Fe1 Pd1 in Pm-3m; PBE (remark: not the ground state); density of states within about 0.2 eV of the Fermi level: 1.454 states/eV per atom; mean Fermi velocity: 2.812 10⁵ m/s; spin polarisation near the Fermi level: -82.32 %; largest spin moment on one atom: 3.051 μB; vs experiment: Fe1 Pd1 (CuAuI type, P4/mmm): ordered moment 2.85 μB (for Fe)
Ag1 F2 Li1 in R-3m; PBE+D3; volume: 12.3 Å³/atom
Br3 Cs2 I3 Sn1 in R3m; WC; mean electron effective mass: 0.28 m_e
Ruddlesden-Popper Sr3Fe2O6, -2.4% biaxial strain in the (110) plane; PBE; net magnetic moment: 0.77 μB/atom
CaC6 in Pm-3m; MACE-MPA-0 (machine-learned potential); shear modulus (Hill average): 23.39 GPa; Young's modulus (Hill average): 68.20 GPa; elastic constant C11: 383.9 GPa; elastic constant C12: 214.1 GPa; elastic constant C44: 5.85 GPa; Poisson's ratio (Hill average): 0.458
zinc-blende Si0.5Sn0.5; LDA; volume: 25.9 Å³/atom
Ge5Si7 in P1, on the lattice of Sn5Si7; PBEsol; mean distance to the nearest neighbour: 2.523 Å; mean distance from the Ge site to its 4 nearest neighbours: 2.570 Å
tellurium (Te) in C2/m; LDA (remark: doubtful: it includes the strain energy of another functional's geometry); energy relative to the P3121 structure: 19.29 meV/atom
O1-nickel dioxide, +1.5% biaxial strain in the (0001) plane; r²SCAN+rVV10; energy relative to the unstrained cell: 6.207 meV/atom; mean in-plane stress, positive in tension: 6.791 GPa
ordered Ge1.5Si1.5N4 in P-6, +2% biaxial strain in the (0001) plane, other dimensions held; PBE; mean distance to the nearest neighbour: 1.798 Å; shortest distance from N to its first shell of neighbours: 1.768 Å; longest distance from N to its first shell of neighbours: 1.902 Å
cesium lead bromide (CsPbBr3) in Amm2; LDA (remark: doubtful: it includes the strain energy of another functional's geometry); formation energy: -1.53 eV/atom
Cl1 Mg2 P1 in R3m; PBE+D3; shear modulus (Hill average): 11.36 GPa; Young's modulus (Hill average): 30.58 GPa; elastic constant C11: 72.09 GPa; elastic constant C12: 40.33 GPa; elastic constant C13: 18.70 GPa
ordered In1.5Ga0.5O3 in R3, +1.2% uniaxial strain along [0001]; HSE06@PBE; theoretical band gap: 2.65 eV
Co1 Sn1 in P63/mmc; PBE; density: 8.416 g/cm³; mean distance to the nearest neighbour: 2.551 Å; lattice constant a: 4.059 Å; lattice constant c: 4.913 Å; mean distance from the Co site to its 8 nearest neighbours: 2.598 Å
Rh1 Ru11 in Amm2, +2.4% biaxial strain in the (010) plane, other dimensions held; r2SCAN (remark: doubtful); energy relative to the unstrained cell: 37.25 meV/atom
Mn1 O4 V1 in Cmcm, -3% uniaxial strain along [100]; LDA; volume: 10.5 Å³/atom